DFT results

[GGA-PBEsol] AuIn2 (space group Fm-3m), at 2 GPa: density of states within about 0.2 eV of the Fermi energy = 0.336 states/eV per atom, average electron speed at the Fermi level = 11.57 10⁵ m/s, Drude plasma energy ħω_p averaged over directions = 7.520 eV, bulk resistivity × MFP, directional mean = 10.91 10⁻¹⁶ Ω m²
[HSE06@PBE] zinc-blende InP (space group F-43m): calculated min. direct gap = 1.324 eV [observed: band gap 1.35 eV (cubic (-43m))]
[GW (G0W0@PBE)] hawleyite (cadmium sulfide), at 6 GPa: calculated band gap Eg = 2.14 eV [observed: CdS (zincblende, F-43m) at ambient pressure: band gap 2.4 eV (300 K, direct)]
[GGA-PBE] Cu6AuPt (space group Fm-3m): volume per atom = 13.3 A^3/atom